First-principles data

Compound & Symmetry & Method & Result \\
\hline
RuNbO5 & P-1 & HSE06+D3 & calculated lowest direct bandgap 1.87 eV; crystal density 5.92 g/cc \\
SiSO4 & P1 & r²SCAN+rVV10 & calculated lowest direct bandgap 0.28 eV \\
Ga3CrTe6 & P2_1/m & HSE06+D3 & calculated lowest direct bandgap 0.20 eV; crystal density 5.94 g/cc \\
MnZr3N5 & P4/m & DFT (r2SCAN) & calculated lowest direct bandgap 0.85 eV \\
Li8Mn3Sn4O15 & Cm & r²SCAN+U & calculated lowest direct bandgap 1.61 eV \\
BaLa2MnO6 & P2_1 & r²SCAN+U & calculated lowest direct bandgap 2.75 eV \\
SrAlSbO4 & P2_1/c & DFT (r2SCAN) & calculated lowest direct bandgap 1.39 eV \\
NiCo2SnO6 & Pc & r²SCAN+U+rVV10 & calculated lowest direct bandgap 2.28 eV \\
NiCoMnMo4B7N7SeS7Br3Cl3 & P3 & hybrid DFT (HSE06) & calculated lowest direct bandgap 1.82 eV \\
BC2N & R3m & hybrid DFT (HSE06) & calculated lowest direct bandgap 7.24 eV \\
Ti14SiO30 & P-42m & DFT (r2SCAN) & calculated lowest direct bandgap 2.61 eV \\
Li6LaAs3 & R3m & hybrid DFT (HSE06) & calculated lowest direct bandgap 2.38 eV; calculated E_g^SOC 1.53 eV \\
LiZnAsSe4 & I-4 & HSEsol & calculated lowest direct bandgap 2.44 eV; calculated E_g^SOC 1.99 eV; crystal density 4.38 g/cc; decomposition energy ΔE_d (compound minus competing phases) 68 meV per atom \\
Bi2FeO5 & P21 & r²SCAN+U+rVV10 & calculated lowest direct bandgap 1.60 eV \\
K2LiSb3O9 & C2/c & hybrid DFT (HSE06) & calculated lowest direct bandgap 3.37 eV \\
Ag5(HF2)2F8 & C2/m & hybrid DFT (HSE06) & calculated lowest direct bandgap 2.93 eV \\